According to PBE0-D3(BJ)/SMD//B3LYP-D4 with no outer waters, the aqueous conversion of [Ge(C2H4O2)(OH)4]²⁻ (octahedral, singlet, ligand bound by 2 alcohol O) to [Ge(C2H5O2)(OH)5]²⁻ (octahedral, singlet, ligand bound by 1 alcohol O, protonated at alcohol O) (balanced by liquid water; ligand, in any protonation state: ethylene glycol) (remark: not checked against measurements) has a standard Gibbs energy change (ΔG°, 25 °C) of 24.0 kJ/mol.